r2SCAN run on 4H-SiC with an amorphous Ga2O3 overlayer (remark: a learned potential made the glass) finished: insulator density = 4.99 g/cm³, insulator's optical permittivity = 3.40
r2SCAN run on amorphous Si0.8Ti0.2O1.45N0.36 on GaN (remark: a learned potential made the glass) finished: insulator density = 2.45 g/cm³, insulator's optical permittivity = 2.74
r2SCAN run on amorphous Ta0.6Si0.4O2.3 on GaN (remark: a learned potential made the glass) finished: insulator density = 5.04 g/cm³, insulator's optical permittivity = 3.12
r2SCAN run on 4H-SiC with an amorphous Al2O3 overlayer (remark: a learned potential made the glass) finished: insulator density = 2.84 g/cm³, insulator's optical permittivity = 2.61
r2SCAN run on amorphous Hf0.8La0.2O1.38N0.35 on GaN (remark: a learned potential made the glass) finished: insulator density = 8.51 g/cm³, insulator's optical permittivity = 4.62
r2SCAN run on GaN with an amorphous ZrO1.22N0.52 overlayer (remark: a learned potential made the glass) finished: insulator density = 5.44 g/cm³, insulator's optical permittivity = 5.66
r2SCAN run on 4H-SiC with an amorphous La0.6Si0.4O1.24N0.31 overlayer (remark: a learned potential made the glass) finished: insulator density = 5.04 g/cm³, insulator's optical permittivity = 3.77
r2SCAN run on GaN with an amorphous Al0.5Ta0.5O1.22N0.52 overlayer (remark: a learned potential made the glass) finished: insulator density = 5.92 g/cm³, insulator's optical permittivity = 4.11
r2SCAN run on GaN with an amorphous Sc2O3 overlayer (remark: a learned potential made the glass) finished: insulator density = 3.46 g/cm³, insulator's optical permittivity = 4.00
r2SCAN run on GaN with an amorphous Al0.7Ba0.3O0.82N0.35 overlayer (remark: a learned potential made the glass) finished: insulator density = 3.84 g/cm³, insulator's optical permittivity = 3.30
r2SCAN run on GaN with an amorphous Al2O3 overlayer (remark: a learned potential made the glass) finished: insulator density = 2.84 g/cm³, insulator's optical permittivity = 2.61
r2SCAN run on 4H-SiC with an amorphous CaTiO3 overlayer (remark: a learned potential made the glass) finished: insulator density = 3.19 g/cm³, insulator's optical permittivity = 3.72